Zn/Ti co-substituted Al0.67Sc0.33N in the layered hexagonal phase, kept flat, with cation-site fractions of 8.33% and 8.33%, respectively (zero stress, one Al24Sc16Ti4Zn4N48 special quasirandom structure (SQS)) was studied in PBEsol (remark: not checked against measurements), where its total energy difference with respect to the wurtzite phase equals 15.1 meV per formula unit. Within CCSD(T) with measured sublimation enthalpies, the reaction IrCp(CO)2(g) + 29/2 O3(g) → Ir(s) + 7 CO2(g) + 29/2 O2(g) + 5/2 H2O(g) is found to have a reaction enthalpy ΔH at T = 298 K of -55.35 eV. An ordered monolayer of the aminosilane C11H19NSi (O-H* + R-SiMe2(NMe2) → O-SiMe2R* + HNMe2, R = benzyl) on 4H-SiC(0001), with one OH on each top Si atom (2.44 molecules per nm², 1 per cell) was studied in BEEF-vdW on rev-vdW-DF2 geometries (remark: this kind of calculation missed its lab check; on the hexagonally stacked one of this polytype's two terraces; such changes were mostly too negative; the uncoated slab has two close forms, which differ in work function), where its coating-induced vacuum level shift without band bending equals 0.21 eV. N absorbed interstitially below the stepped Ru(10-15) surface (weakest-bound N at 4.9 atoms/nm² (5/cell), most stable subsurface site at depth ≤ 2.15 Å, others still adsorbed) was studied in rev-vdW-DF2 (remark: this method missed its lab check on pure metals), where its relative energy (on-surface nitrogen taken as zero) equals 1.27 eV. Ba on Hf's site next to a vacancy of O in monoclinic HfO2 [P21/c] (charge -1, spin 1/2, on the O site with 3 Hf at a mean 2.08 Å, about C1 symmetry) was studied in PBEsol on HSE06 geometries, where its net unpaired spin on all barium atoms combined equals 0.16 electrons, its net unpaired spin on all hafnium atoms combined equals 0.53 electrons and its net unpaired spin on all oxygen atoms combined equals 0.31 electrons. A C dopant on a N site next to a C dopant on a N site in AlN (charge -1, spin 1/2, about Cs symmetry, nucleus: Al with 3 N at 1.90 to 1.91 Å and 1 C at 1.96 Å, 4.71 Å from the atom with the most spin) was studied in DD-PBE0 on HSE06 geometries (remark: the sign means little, as η is near 1), where its ²⁷Al C_Q equals 1.36 MHz. Within r2SCAN, a vacancy on the Ga sublattice next to a Te dopant on an As site in CuAu-type In0.5Ga0.5As (ordered model with indium and gallium on alternate (001) planes (actual alloy mostly disordered), defect charge -2) is found to have a ⟨q_Bader⟩ over 2 Ga atoms at 4.3 Å from the defect centre of 0.64 e, a ⟨q_Bader⟩ over 2 In atoms at 4.3 Å from the defect centre of 0.67 e, a ⟨q_Bader⟩ over 2 In atoms at 5.0 Å from the defect centre of 0.68 e and a Bader charge on a single Ga atom at 5.1 Å from the defect centre of 0.64 e. Within HSE06 on r2SCAN geometries, a Ga atom (bonded to 5 O; to 4 O without the defect; 3.90 Å from the defect) at an O vacancy holding two H (charge +2; as one H on metal and a hydroxyl; the missing O was bonded to 1 In, 1 Ga and 1 Zn; nearest metals Ga at 2.0 Å, In at 2.2 Å, Zn at 2.2 Å, Ga at 3.2 Å and Ga at 3.8 Å) in amorphous indium gallium zinc oxide with an atomic ratio of In:Ga:Zn = 1:4:1 (remark: such values missed their lab check; a learned potential made the glass) is found to have a quadrupole interaction constant C_Q of the ⁷¹Ga nucleus of -27.1 MHz. An O atom (bonded to 3 In and 1 Zn; to 4 In and 1 Zn without the defect; 3.67 Å from the defect) at interstitial H (charge +1; as a hydroxyl; nearest metals Ga at 2.3 Å, In at 2.7 Å, In at 2.7 Å, In at 2.9 Å and In at 2.9 Å) in amorphous indium gallium zinc oxide with an atomic ratio of In:Ga:Zn = 3:1:2 was studied in r2SCAN (remark: not checked against measurements; a learned potential made the glass; includes a lasting rearrangement of the glass; without the cell's charged background, about 0.2 eV higher per unit of positive charge; with the core hole its sign may differ), where its initial-state O 1s core-level binding energy shift relative to the O average in the defect-free film equals -0.43 eV and its initial-state contribution to the O 1s binding energy shift, referenced to the same atom with no defect present equals -0.09 eV. Within HSE06 on r2SCAN geometries, an O atom (bonded to 1 In and 3 Zn; 3.62 Å from the defect) at an O vacancy (charge 0; the missing O was bonded to 4 Zn; nearest metals Zn at 1.6 Å, Zn at 1.8 Å, Zn at 1.8 Å, Zn at 2.2 Å and Zn at 2.7 Å) in a-In-Zn-O (cation ratio In:Zn = 1:5) (remark: such values missed their lab check; a learned potential made the glass; it may ionize in a larger cell) is found to have a ¹⁷O quadrupolar coupling constant C_Q of 2.68 MHz. Within DD-RSH-CAM, an O dopant on a S site in ordered ZnSe0.25S0.75 [P-43m, cubic] (ordered alloy) is found to have an only thermodynamically stable charge state of 0.00 e. the reaction Rh(acac)(cod)* → Rh(acac)* + cod* on Rh(211) precovered with 11.2 B per nm² (1.78 nm² cell, acac: acetylacetonate, cod: 1,5-cyclooctadiene) was studied in harmonic transition-state theory on optB88-vdW//rev-vdW-DF2 (remark: the same calculation in rev-vdW-DF2 missed its lab check on clean surfaces' barriers; the surface itself rearranges; the barrier may be far too high, as the path may not begin at the reactant's lowest pose; DFT didn't follow the whole path; may be too fast, as any rise to the separated fragments isn't counted), where its base-10 logarithm of the forward reaction rate constant in s⁻¹ at 200 °C equals 4.9, its base-10 logarithm of the forward reaction rate constant in s⁻¹ at 300 °C equals 6.4 and its base-10 logarithm of the forward reaction rate constant in s⁻¹ at 400 °C equals 7.5. An Ir dopant on an Al site in α-Al2O3 (charge +1, spin 1/2, about C3 symmetry, nucleus: O with 3 Al at 1.88 to 2.07 Å and 1 Ir at 1.99 Å, 1.99 Å from the atom with the most spin, mean of 3 alike) was studied in PBEsol on HSE06 geometries, where its isotropic ¹⁷O hyperfine constant A_iso equals -1.96 MHz, its axial component of the ¹⁷O hyperfine tensor, (A∥ − A_iso)/2 equals -6.06 MHz, its ¹⁷O quadrupole coupling constant equals -4.01 MHz and its Voronoi spin population of the atom equals 0.036 electrons. an O vacancy near the interface of amorphous Al2O3 on the (001) surface of bixbyite In2O3 (mixed Al/In coordination (2 Al, 2 In), 0.0 Å inside a-Al2O3 from interface 2) was studied in HISS (remark: one site in one model; a metastable level in HSE06; the defect moves or rebonds away from this site; a nearby site is lower; a lower state of another sort isn't counted; not converged with the cell's size; the same calculation in HSE06 missed its lab check), where its charge-transition level (+1/0) above the valence band edge of bixbyite In2O3 equals 2.90 eV. A Ga atom (bonded to 4 O at 1.83 to 2.00 Å) in amorphous indium gallium zinc oxide with an atomic ratio of In:Ga:Zn = 1:2:1 (quenched structure 6, no defects) was studied in LAK on r2SCAN geometries (remark: such values missed their lab check; a learned potential made the glass), where its quadrupole interaction constant C_Q of the ⁷¹Ga nucleus equals 27.6 MHz. Within PBEsol on rescaled r2SCAN geometries, a self-supporting film (orientation (100), thickness 2.93 nm) of TiSi [Pnma, orthorhombic] (atomic layers: 36, termination: Ti on Si (both surfaces), as-cut outer layer spacing: 0.86 Å) (remark: not checked against measurements) is found to have an energy per atom relative to the bulk crystal at 0 K of 0.163 eV atom⁻¹ and an excess energy per unit nominal surface area at 0 K of 2.62 J/m^2. Pt substituting for W in amorphous W36Si14N50 (averaged over sites) was studied in RPBE on r2SCAN geometries (remark: not checked against measurements; a learned potential made the glass; the glass settled further at some sites), where its E_sub (vs. bulk Pt and bulk W) equals 0.18 eV. Within r2SCAN, an O atom (neighbours Ga at 1.87 Å (which has 5 O), Ga at 1.92 Å (4 O), Zn at 2.05 Å (5 O); 2.42 Å from the defect) at an O vacancy holding one H (charge -1; as H on metal; the missing O was bonded to 1 In, 2 Ga and 1 Zn; nearest metals Zn at 1.6 Å, Ga at 2.0 Å, Ga at 2.1 Å, In at 2.5 Å and Ga at 2.9 Å) in amorphous indium gallium zinc oxide with an atomic ratio of In:Ga:Zn = 2:3:1 (remark: such values missed their lab check; a learned potential made the glass; it may ionize in a larger cell; metals trap two of the electrons, and in HSE06 such forms are almost never as stable as charge +1) is found to have a ¹⁷O quadrupolar coupling constant C_Q of 5.70 MHz and an asymmetry parameter η of the electric field gradient tensor of 0.17. Within HSE06, interstitial O near the interface of SiO2 on the polar faces of 4H-SiC (2.2 Å into the 4H-SiC from interface 2, the C face, (000-1), of 4H-SiC against SiO2, bonded to 3 Si at charge +2, bonded to 1 C + 2 Si at charge -2, Fermi level at the VBM of 4H-SiC, against O2 molecules) (remark: one site in one model; includes a wider rearrangement of the stack; involves a charge that breaks a bond of the interface's own; the defect moves or rebonds away from this site; its depth differs with its charge; not checked against measurements) is found to have a formation energy for a defect charge of +1 of -1.91 eV. Within rev-vdW-DF2, H in place of one Mo atom 2.1 Å below the Mo(110) surface (H sits at the side of the vacancy, whose formation is included) (remark: this method missed its lab check on pure metals; metastable, as the impurity lies lower away from the site) is found to have a substitution energy E_sub, H on Mo site, μ_H = ½ μ(H2, gas), μ_Mo = μ(bulk Mo) of 2.51 eV and an energy of the impurity at this site relative to the same kind of site 4.4 Å deep (negative means more stable here) of -0.01 eV. diffusion of the interstitial Cu along the (11-22) twin boundary in WC-type TaN was studied in r2SCAN (remark: not checked against measurements; a path might leave an antisite behind), where its minimum migration barrier over directions, relative to the bulk value equals -3.81 eV and its migration barrier in the easiest direction minus the bulk's, plus the segregation energy equals -11.42 eV. The reaction 1/2 Cl2(g) → Cl(surface) on initially adsorbate-free p(2×2) buckled-dimer Si0.5Ge0.5(100), bearing 8.2 adsorbed Cl atoms per nm² (surface unit cell of 1.23 nm²) was studied in RPBE//r2SCAN+rVV10 (remark: r2SCAN+rVV10 missed its lab check on metals; a rebuilt layer, which a real surface needn't reach; one random arrangement of the alloy), where its cumulative average reaction energy up to this coverage, starting from zero equals -1.84 eV and its mean ΔE_rxn from 6.5 nm⁻² up to this coverage equals -1.16 eV. Within r2SCAN + harmonic transition-state theory, a Si dangling bond (backed by two Si and one O) near the interface of HfSiO4 on Si(001) (0.7 Å into the Si from interface 1, the upper (001) face of Si against HfSiO4, total charge +1, reaction: Si-H + H in a bond of the channel → bare Si + H2) (remark: one path at one site in one model; the reactants have a lower arrangement; only H's modes are counted; no tunnelling; the same calculation in HSE06 missed its lab check) is found to have a k_H/k_D for the forward reaction at 125 °C of 2.5 and a k_H/k_D for the forward reaction at 400 °C of 1.8. Within optB88-vdW//rev-vdW-DF2, the reaction HfCp2Cl2(g) + SiCl4(g) + 8 H2(g) → HfSi(s) + 5 C2H4(g) + 6 HCl(g) (remark: this method missed its lab check, putting depositions too far uphill) is found to have a ΔE_elec of reaction of 6.70 eV, a reaction free energy at 200 °C with each gas at 1 bar of 5.61 eV, a reaction free energy at 300 °C with each gas at 1 bar of 5.25 eV and a reaction free energy at 400 °C with each gas at 1 bar of 4.92 eV.